With rigid-ion Morse (force field), we obtain for the (100) surface plane of ordered Si₀.₅Ge₀.₅O₂ (space group Cmmm, #65) (t_film = 6.1 Å) a surface energy of 1.80 J/m². With DFT (PBE), we obtain for the (112̄0) surface plane of ordered Hg₀.₅Zn₀.₅S (space group R3m, #160) (t_film = 5.9 Å) a surface energy of 0.37 J/m². Calculations on the (100) surface plane of rutile vanadium(IV) oxide (space group P4₂/mnm, #136) (t_film = 6.9 Å) with DFT (PBE) yield a surface energy of 0.53 J/m². Calculations on the (110) surface plane of ordered Hf₀.₅Zr₀.₅C (space group P4/mmm, #123) (t_film = 9.3 Å) with PET-OMAD-S (machine-learned potential) yield a surface energy of 1.86 J/m². Calculations on the (110) surface of Si2SnGe (space group P4/mmm) (8.2 Å film) with DFT (r2SCAN) (remark: doubtful: it includes the strain energy of another functional's geometry) yield a surface energy of 0.46 J/m². Calculations on the (111) surface plane of bcc elemental iron (t_film = 8.9 Å) with MACE-MPA-0 (machine-learned potential) yield a surface energy of 2.71 J/m². Experimentally, Fe (α (bcc), Im-3m) has a mean surface energy of 2.2 J/m². With DFT (PBEsol), we obtain for the (010) surface of Ag2CuSn (space group P21/m) (6.9 Å film) a surface energy of 0.86 J/m². With DFT-LDA, we obtain for the (112̄0) surface plane of Al₂O₃ (aluminium oxide) (space group R3m, #160) (t_film = 6.0 Å) (remark: doubtful: it includes the strain energy of another functional's geometry) a surface energy of 1.77 J/m². In the lab, Al2O3 (phase not stated) shows a mean surface energy of 0.905 J/m² (face).